[CCSD(T)//PBE0-D3(BJ)] gas-phase reaction Sb(NEtMe)3 + H2O → Sb(NEtMe)2(OH) + HNEtMe (remark: not checked against measurements; the barrier from the reactants' complex may be much higher): activation enthalpy at 298 K (one step, from separated reactants) = 26.0 kJ/mol
[r2SCAN-D4//ωB97X-D3(BJ)] Si(CH3)3 + SiH3Cl abstraction channel of the gas-phase SiCl(CH3)3 + SiH3 reaction (remark: the same calculation in ωB97M-V missed its lab check on activation energies): activation enthalpy at 298 K (from separated reactants, doublet path) = 82.0 kJ/mol
[ωB97M(2)//PBE0-D3(BJ)] gas-phase reaction HfCp(NMe2)3 → HfCpH(NMe2)2 + MeN=CH2 (remark: not checked against measurements): activation enthalpy at 298 K (one step) = 186.8 kJ/mol
[PW6B95-D3(BJ)//ωB97X-D3(BJ)] gas-phase abstraction Ru(C2H5)Cp(CO)2 + OH → Ru(C2H4)Cp(CO)2 + H2O (remark: the same calculation in ωB97M-V missed its lab check on activation energies): activation enthalpy at 298 K (from separated reactants, doublet path) = -17.5 kJ/mol
[ωB97M(2)//PBE0-D3(BJ)] gas-phase reaction InH2(NEt2) → InH3 + EtN=CHMe (remark: not checked against measurements): activation enthalpy at 298 K (one step) = 124.6 kJ/mol
[r2SCAN-D4//PBE0-D3(BJ)] gas-phase reaction InMe2(dmp) + H2O → InMe2(OH) + NMe2Pr, dmp: 3-dimethylaminopropyl (remark: not checked against measurements; the barrier from the reactants' complex may be much higher): activation enthalpy at 298 K (one step, from separated reactants) = 52.8 kJ/mol
[CCSD(T)//ωB97X-D3(BJ)] silylation channel of the gas-phase CuI + Si2H6 reaction leading to Cu(SiH3) + SiH3I (remark: not checked against measurements; the saddle lies below the separated products; its basis overbinds saddles with such heavy atoms, so the barrier is probably too low): activation enthalpy at 298 K (from separated reactants, singlet path) = -16.3 kJ/mol
[r2SCAN-D4//PBE0-D3(BJ)] the gas-phase reaction SnCl3(OMe) → SnHCl3 + HCHO (remark: not checked against measurements): activation enthalpy at 298 K (one step) = 213.3 kJ/mol
[ωB97M-V//PBE0-D3(BJ)] the gas-phase reaction InH3 + HF → InH2F + H2 (remark: not checked against measurements; the barrier from the reactants' complex may be much higher): activation enthalpy at 298 K (one step, from separated reactants) = 11.9 kJ/mol, Gibbs energy of activation at 298 K and 1 bar (one step, from separated reactants) = 48 kJ/mol, Gibbs energy of activation at 500 K and 1 bar (one step, from separated reactants) = 73 kJ/mol, Gibbs energy of activation at 700 K and 1 bar (one step, from separated reactants) = 98 kJ/mol
[ωB97M-V//ωB97X-D3(BJ)] gas-phase reaction HfCp2Cl2 + SiH(NH2)3 → HfHCpCl2 + Si(NH2)3(cyclo[CHCHCHCHCH]), second reactant: a molecular model of a hydride on nitride; surface modeled: silicon nitride (remark: not checked against measurements): activation enthalpy at 298 K (from separated reactants, singlet path) = 167.4 kJ/mol
[PBE0-D3(BJ)] gas-phase reaction Sc(MeCp)3 → Sc(cyclo[C(CH2)CHCHCHCH])(MeCp) + cyclo[C(CH3)CHCH2CHCH] (remark: the same calculation in ωB97M-V missed its lab check on main-group barriers; the saddle lies below the separated products; a bond opens before this saddle, over an unknown barrier): activation enthalpy at 298 K (one step) = 161.3 kJ/mol, activation entropy at 298 K and 1 bar (one step) = -23 J/(mol K)
[r2SCAN-D4//ωB97X-D3(BJ)] gas-phase reaction MoOCl4 + HOSiH2OSiH2OH → MoO(OSiH2OSiH2OH)Cl3 + HCl, second reactant: a molecular model of a pair of neighbouring silanols; surface modeled: silica (remark: not checked against measurements; a proton relay through the neighboring OH wasn't searched, and can be far lower): activation enthalpy at 298 K (from separated reactants, singlet path) = -8.4 kJ/mol
[PBE0-D3(BJ)//ωB97X-D3(BJ)] gas-phase reaction MoCl5 + cyclo[OSiH2OSiH2OSiH2OSiH2] → Mo(OSiH2OSiH2OSiH2OSiH2Cl)Cl4, second reactant: a molecular model of a siloxane ring of four Si; surface modeled: silica (remark: not checked against measurements): activation enthalpy at 298 K (from separated reactants, doublet path) = 38.7 kJ/mol
[ωB97M(2)//PBE0-D3(BJ)] gas-phase reaction TaO(OiPr)3 → Ta(O)H(OiPr)2 + Me2CO (remark: not checked against measurements; the saddle lies below the separated products): activation enthalpy at 298 K (one step) = 182.0 kJ/mol
[CCSD(T)//PBE0-D3(BJ)] gas-phase reaction TaF4(NHMe) → TaHF4 + HN=CH2 (remark: not checked against measurements; the saddle lies below the separated products): activation enthalpy at 298 K (one step) = 198.7 kJ/mol
[CCSD(T)//ωB97X-D3(BJ)] gas-phase oxidative addition Ir(MeCp) + NH3 → IrH(MeCp)(NH2) (remark: the same calculation in ωB97M-V missed its lab check on activation energies; strong spin-orbit coupling is left out; its basis overbinds saddles with such heavy atoms, so the barrier is probably too low): activation enthalpy at 298 K (from separated reactants, singlet path) = -94.5 kJ/mol